DFT results

Calculations on Cu migration by the interstitial mechanism in 4H-SiC (P63mc) (path: the lowest for long-range travel, charge +1) with DFT-PBEsol (remark: a rival form or path lies close; not checked against measurements) yield a lowest principal value of the migration dipole tensor, P_saddle − ⟨P_ground⟩ with the ground state averaged over its orientations (positive when it dilates the lattice) of -2.8 eV, an intermediate principal component of the activation elastic dipole, saddle point minus orientation-averaged ground state (positive if it expands the crystal) of 4.4 eV and a largest principal value of the saddle-point elastic dipole tensor relative to the orientationally averaged ground-state dipole tensor (positive for lattice expansion) of 5.7 eV.
With DFT-PBEsol, we obtain for interstitial H (H_i) diffusion in monoclinic HfZrO4 (Pc) (an ordered alloy, path: the lowest for long-range travel along one line, charge -1) (remark: a rival form or path lies close; not checked against measurements) a lowest principal value of the migration dipole tensor, P_saddle − ⟨P_ground⟩ with the ground state averaged over its orientations (positive when it dilates the lattice) of -13.2 eV, an intermediate principal component of the activation elastic dipole, saddle point minus orientation-averaged ground state (positive if it expands the crystal) of -1.8 eV and a largest principal value of the saddle-point elastic dipole tensor relative to the orientationally averaged ground-state dipole tensor (positive for lattice expansion) of 6.5 eV.